- K2ScH5 (P4/mmm), on the lattice of K2AlH5: r²SCAN (remark: without LO-TO splitting) top zone-centre optical mode 2132 cm⁻¹
- CaZr2Ir2 (I4/mmm), +3% biaxial strain in the (001) plane, other dimensions held: PET-OMAD-S (machine-learned potential) E_strained − E_unstrained 30.27 meV atom⁻¹, mean in-plane stress (negative in compression) 7.055 GPa